When a top Zn atom (originally bonded to 4 Cl) carrying 1 CH3 (the surface has 1 Cl fewer) on δ-ZnCl2(100) surface (in-plane supercell area: 1.82 nm2) is calculated with r2SCAN+rVV10 (remark: a state may be metastable), the atomic charge of Zn from Bader analysis is 1.11 e, the total ligand charge from Bader analysis is -0.36 e, the displacement of the Zn atom away from the surface is 0.16 angstrom, the minimum Zn-surface bond length is 2.31 angstrom and the number of bonds still linking the Zn atom to the surface is 3.
When C interstitial at the asymmetric 86° (8 -9 1 5)/(4 -3 -1 -15) grain boundary in hcp Ru (site no. 2 of 84 in order of increasing energy from a machine-learning potential, 0.97 solutes per nm²) is calculated with LAK + Landauer transport (remark: the same calculation in r2SCAN missed its lab check on pure metals' clean boundaries), the Δγ_GB (specific resistance change from the clean GB) is -0.002 fΩ m², the resistance–area product (RA) is 0.820 fΩ m², the ⟨R⟩ for electrons impinging from the (8 -9 1 5) grain is 54.4 %, the ⟨R⟩ for electrons impinging from the (4 -3 -1 -15) grain is 60.4 % and the Landauer–Büttiker conductance per unit area is 0.7004 ×10¹⁵ S/m².
When an S atom (in CH3O3S; bonded to 3 O and C) of reacted MeSO3H (split into CH3O3S (on Si) and H (on O)) on amorphous SiO2 after drying, with 1.4 free OH/nm² and exposed, strained Si centers (surface coverage 0.69 nm⁻²) is calculated with r2SCAN ΔSCF on r2SCAN+rVV10 geometries (remark: not checked against measurements; one small patch, and a learned potential made the glass; the surface is metastable, as it has a lower form; other products may be lower), the S 2p3/2 CLS (ref.: S bonded to 3 O and C in MeSO3H gas) is 0.05 eV, the initial-state part of the S 2p3/2 shift (relative to S bonded to 3 O and C in gaseous MeSO3H) is 0.91 eV and the final-state (screening) part of the S 2p3/2 shift (relative to S bonded to 3 O and C in gaseous MeSO3H) is -0.86 eV.
When Sc-substituted polar orthorhombic Hf0.5Zr0.5O2 with Sc on 6.25% of cation sites and 1.56% of the O sites vacant to compensate it (biaxially strained (-3%) (001) film, one Hf15Zr15Sc2O63 special quasi-random supercell, monodomain state, direction 1 the long axis and direction 3 the polar axis, with P measured from fluorite) is calculated with LDA (remark: not checked against measurements), the piezoelectric constant e31 is 0.00 C/m2, the piezoelectric constant e32 is -1.76 C/m2, the piezoelectric constant e15 is 0.14 C/m2 and the piezoelectric constant e24 is 1.00 C/m2.
When (111)-oriented bixbyite-phase In2O3 with HCl adsorbed on its previously bare surface at an areal density of 5.1 nm⁻² (in-plane supercell area: 1.78 nm2) is calculated with r2SCAN+rVV10 (remark: a rebuilt layer, which a real surface needn't reach; from a provisional projection), the mean ICOHP of the intact O–In back bonds before modification, for surface O bonded to 1 H of the added atoms is -4.22 eV and the final-state average ICOHP of the unbroken back bonds to In of surface O atoms having 1 added H neighbours is -2.97 eV.
When the 28 In atoms in amorphous oxide with a metal composition of In:Ga:Zn = 2:2:1 (pristine, quenched model 3) is calculated with LAK on r2SCAN geometries (remark: such values missed their lab check, which had only other elements; a learned potential made the glass), the site-averaged absolute value of C_Q for ¹¹⁵In (all In sites) is 199 MHz, the average absolute ¹¹⁵In NQCC (C_Q) across the 6 sites bonded to 5 O atoms is 224 MHz and the average absolute ¹¹⁵In NQCC (C_Q) across the 21 sites bonded to 6 O atoms is 185 MHz.
We ran DD-RSH-CAM on Mo replacing Ti in Pb2ZrTiO6 (PZT 50/50) [R3m] (remark: this charge state isn't settled) and found that its r_min(Mo–O), charge state q = -4 is 2.08 angstrom and its Mo dopant offset from the lattice site at q = -4 is 0.20 angstrom.
When Zr on C's site in 3C-SiC [F-43m] (charge +2, Zr relaxed off the site, like an interstitial beside a vacancy, no free-carrier scattering, 1e20 defects/cm³) is calculated with HSE06 (partly with r2SCAN force constants) + T-matrix and Boltzmann transport (remark: the same calculation in r2SCAN missed its lab check on dopants that give free carriers; may not be converged in the phonon mesh; from a small supercell, whose images affect the defect strongly), the LTC at 300 K with the defect modelled solely by its mass difference ΔM is 221 W m⁻¹ K⁻¹.
We ran DD-RSH-CAM on an interstitial W atom in alpha-germanium selenide [Pnma] (remark: this charge state isn't settled) and found that its r_min(W–Ge), charge state q = +3 is 2.55 angstrom, its r_min(W–Se), charge state q = +2 is 2.49 angstrom, its r_min(W–Ge), charge state q = +1 is 2.52 angstrom and its r_min(W–Se), charge state q = -3 is 2.51 angstrom.
When H replacing O in rhombohedral BTO is calculated with r²SCAN, the Bader charge of the H atom in charge state +1 is -0.65 e.
When the gas-phase ion-pair formation e⁻ + SiH2=NH → SiHNH⁺ (rearranged) + H⁻ + e⁻ (parent molecule: silanimine) is calculated with r2SCAN-D4//ωB97X-D3(BJ) (remark: not checked against measurements), the thermochemical onset at 0 K is 8.92 eV.
When the gas-phase reaction Ru(acac)2(cod) → Ru(acac)2 + cod (acac: acetylacetonato, cod: 1,5-cyclooctadiene) is calculated with ωB97M-V//PBE0-D3(BJ) (remark: not checked against measurements), the ΔH_diss(298 K) of the bond is 224.7 kJ/mol, the G(products) − G(reactants) at 298 K and 1 bar is 155 kJ/mol, the G(products) − G(reactants) at 500 K and 1 bar is 106 kJ/mol and the G(products) − G(reactants) at 700 K and 1 bar is 58 kJ/mol.
We ran scalar-relativistic LDA on a two-atom system of uncharged Ge and Bi in free space (lowest electronic state found, head-on collision, vs. center-of-mass energy) (remark: not checked against measurements; lacks spin-orbit coupling, which matters here) and found that its classical turning point at 1 eV is 1.863 angstrom, its classical turning point at 3 eV is 1.792 angstrom, its classical turning point at 10 eV is 1.639 angstrom, its classical turning point at 30 eV is 1.432 angstrom and its classical turning point at 100 eV is 1.170 angstrom.
We ran RPBE on r2SCAN+rVV10 geometries on the clean Cu(100) surface and found that its work function Φ is 4.37 eV.
We ran r2SCAN+rVV10 on V/1H-MoS2 free-standing monolayer with one S2 double vacancy, both S atoms of a column removed (one V atom) (at the top of the penetration barrier) and found that its sheet deformation energy is 5.95 eV.
When the process CH3C(O)OOH + Ge(GeH3)3(SiH2OH) → CH3COOH + Ge(GeH3)3(OSiH2OH) in the aqueous phase (in pure water, 1 M undissociated molecules, continuum solvation only) is calculated with ωB97M-V/C-PCM//B3LYP-D4 (remark: checked against only a few measurements), the Gibbs free energy of reaction at 25 °C is -438.1 kJ/mol.